DFT results

Ti6N (#162) by r²SCAN => ε2 at 3 eV excluding the intraband (Drude) term 13, ε2 at 5 eV excluding the intraband (Drude) term 6.9
ScCo4Sn6 (#121) by r²SCAN => logarithmic volume derivative of the magnetic moment 2.11, inverse volume compressibility 114 GPa
BaIr4Bi12 (#204), 193Ir Mössbauer resonance by r2SCAN+rVV10 => δ(Ir) relative to metallic Ir -0.66 mm/s
ScRh2Sb2 (#59) by r²SCAN => volume-normalized absorption cross section of a small nanosphere in water (400–700 nm) 15 μm²/μm³, volume-normalized absorption cross section of a small nanosphere in water (700–1350 nm) 5.6 μm²/μm³
TlY(SO4)2 (#12) by r2SCAN shifted to the HSE06 gap => threshold energy for direct absorption of 1 per micrometer 6.97 eV, computed optical absorption onset relative to Eg 0.19 eV, threshold energy for direct absorption of 10 per micrometer 7.13 eV, direct absorption coefficient at 589 nm 0.00 per μm, ideal solar cell efficiency η (thickness L = 0.5 μm, direct absorption) 0.0 %
PbSnGeCl6 (#102) by r2SCAN+rVV10 => computed direct band gap with SOC 2.08 eV
Co2Ni5Pt (#55) by r²SCAN => formation energy from the elements -0.03 eV/atom
AlOF (P41212) by r²SCAN => EFG Vzz (Al) 3.05 ×10²¹ V/m², ηQ(Al) 0.97, unsigned quadrupole coupling constant (QCC) of Al 10.8 MHz, max. NQR freq. (Al) 2.88 MHz, EFG Vzz (O) -5.55 ×10²¹ V/m², ηQ(O) 0.18
ordered W0.5Mo0.5Ni (#6) by r²SCAN => electronic DOS at the Fermi energy 0.87 per eV per atom
CuZn4Al (Fmmm) by r²SCAN => ħω_p 6.06 eV, rms Fermi velocity ⟨v_F²⟩^(1/2) 9.48 ×10⁵ m/s, figure of merit ρ0λ 13.7 ×10⁻¹⁶ Ω m², minimum plasma energy ħω_p 5.62 eV, largest principal plasma frequency 6.55 eV, product of bulk resistivity and mean free path (ρ0λ) along the optimal axis 11.9 ×10⁻¹⁶ Ω m²
W6PCl17 (C2) by r2SCAN+U+rVV10 => C46 1.9 GPa
AsS2 (#5) by r2SCAN+rVV10 => effective mass of electrons in the layer plane 1.4 m0, DOS effective mass md* of the conduction band 1.5 m0, CB effective density of states at 300 K 4.5e+19 cm^-3, energy difference between the first and second conduction bands 0.06 eV, effective mass of holes 0.68 m0, mh* (∥ layers) 0.47 m0
Y6Ru5Au (#71) by r²SCAN => shear modulus G 48.1 GPa, E-modulus 127 GPa, lateral contraction ratio ν 0.32, mass per unit volume 8.53 g cm⁻³, inverse volume compressibility 115 GPa, elastic anisotropy (universal index) 0.17
ZnIn2Te3Se (#1) by r2SCAN+rVV10 => C44 24.5 GPa, C55 24.3 GPa, C66 27.5 GPa, C14 0.1 GPa, C15 3.2 GPa, C16 -3.5 GPa
Sc6BS5 (#12) by r²SCAN => mean Bader basin volume V_Bader of Sc 10.6 Å3, mean Bader basin volume V_Bader of B 21.4 Å3, mean Bader basin volume V_Bader of S 24.7 Å3
Pt2InBi2 (#11) by r²SCAN => computed band gap Eg 0.00 eV